At the optB88-vdW level, Mg3PAs (space group Cmme, orthorhombic) (+2.4% strain along [001], no Poisson relaxation) shows a σ (uniaxial, tension positive) of 2.240 GPa. At the LAK level, intermetallic In5Sn7 (space group I4mm, tetragonal) (remark: doubtful: it includes the strain energy of another functional's geometry) shows an enthalpy of formation of 0.21 eV/atom. At the PET-OMat-S+D3(BJ) (machine-learned potential) level, CdHgCl2Br2 (space group P21/m, monoclinic) (under uniaxial strain of +1.6% in the [010] direction) (remark: doubtful: this method may have relaxed the cell to another structure than the given one) shows a strain energy per atom of -4.189 meV atom⁻¹ and a σ (uniaxial, tension positive) of 0.113 GPa. At the PBE level, Ti2CSi (space group Pmmn, orthorhombic) (pressurized to 3 GPa) shows a D(E) averaged from about 0.2 eV below to about 0.2 eV above EF of 0.391 states/eV per atom. At the MACE-MPA-0 (machine-learned potential) level, the gallium aluminum oxide GaAlO3 (space group Cm, monoclinic) (under biaxial strain of +2% in the (001) plane) shows a cell volume per atom of 10.6 Å3/atom. According to MACE-MPA-0 (machine-learned potential), Cu2FeSnS4 (CFTS) (space group Fmm2, orthorhombic) (+1.5% strain along [100], no Poisson relaxation) has a strain energy per atom of 1.428 meV atom⁻¹ and a σ (uniaxial, tension positive) of 1.496 GPa. At the PBE level, intermetallic CaCdZn (space group Ima2, orthorhombic) (under biaxial strain of -3% in the (001) plane) shows a distance from cadmium to the furthest atom in its first coordination sphere of 3.497 Å and an εzz (z normal to the (001) plane) of 2.223 %. At the MACE-MPA-0 (machine-learned potential) level, intermetallic AgCuAl (space group Imm2, orthorhombic) (pressurized to 3 GPa) (remark: doubtful) shows a cell volume per atom of 14.3 Å3/atom.